Crystal; Space group; Functional; Equilibrium volume V0 from ML force field relaxation only (no DFT relaxation) [Å³/atom]; ΔEf with both energy and relaxation from an ML potential instead of DFT [eV/atom]; MLP-predicted formation energy with respect to competing phases for a structure relaxed by the MLP only, without DFT [meV/atom]
CoMnSe₃; Pmn2₁, orthorhombic; a learned potential, on a structure that the potential relaxed and DFT didn't; 18.25; -0.568; 59
Co₂Pd₅SnS₂; I4/mmm, tetragonal; a learned potential, on a structure that the potential relaxed and DFT didn't; 14.40; -0.351; 113
Be₂AsI; I4̄2d, tetragonal; a learned potential, on a structure that the potential relaxed and DFT didn't; 20.40; -0.321; 91
Mg₂MnAl₃; P6₃/mmc, hexagonal; a learned potential, on a structure that the potential relaxed and DFT didn't; 17.48; -0.074; 80
La₂ScGa₆; P6̄m2, hexagonal; a learned potential, on a structure that the potential relaxed and DFT didn't; 21.45; -0.713; 12
Ti₉OsCuTe; P1̄, triclinic; a learned potential, on a structure that the potential relaxed and DFT didn't; 16.48; -0.239; 49
Ru4Si5; P4/m; a learned potential, on a structure that the potential relaxed and DFT didn't; 13.20; -0.428; 211
Tl₂YAuS₃; C2/c, monoclinic; a learned potential, on a structure that the potential relaxed and DFT didn't; 25.52; -0.995; 59
Pt₂ZrSe₄; R3̄m, rhombohedral; a learned potential, on a structure that the potential relaxed and DFT didn't; 24.69; -0.647; 219
Zr₃Co₂; P4₁32, cubic; a learned potential, on a structure that the potential relaxed and DFT didn't; 17.22; -0.023; 231
Cs2Cu3SbF11; Cm; a learned potential, on a structure that the potential relaxed and DFT didn't; 16.42; -2.298; 22
K2Fe4Co4Sn3Sb21; R3; a learned potential, on a structure that the potential relaxed and DFT didn't; 22.43; -0.165; 35
LaCo₂Al; Cmcm, orthorhombic; a learned potential, on a structure that the potential relaxed and DFT didn't; 18.02; -0.106; 218
NaFe₂Al₂H₁₂; C2, monoclinic; a learned potential, on a structure that the potential relaxed and DFT didn't; 9.22; -0.039; 90
V₂Fe₃OsBeSi; Pmm2, orthorhombic; a learned potential, on a structure that the potential relaxed and DFT didn't; 11.21; -0.307; 35
MgPdAs; P4/nmm, tetragonal; a learned potential, on a structure that the potential relaxed and DFT didn't; 17.32; -0.609; 59